DFT results

* Au [Fm-3m]: r²SCAN ΔHf 0.00 eV per atom
* hexagonal GdCuPb [No. 194]: r²SCAN ΔHf -0.43 eV per atom
* orthorhombic LuSn3 [No. 63]: r²SCAN ΔHf -0.36 eV per atom; vs lab value: LuSn3 (Pm-3m): formation enthalpy -156.5 kJ/mol (e.m.f.)
* tetragonal SrPr4Sn15 [No. 123]: OFR2 ΔHf -0.50 eV per atom